AlIn5TeSe3S2, sheet / LDA (remark: doubtful: it includes the strain energy of another functional's geometry) / ΔE_mix vs. isostructural 2D In6TeSe3S2 and 2D Al6TeSe3S2 -9.637 meV atom⁻¹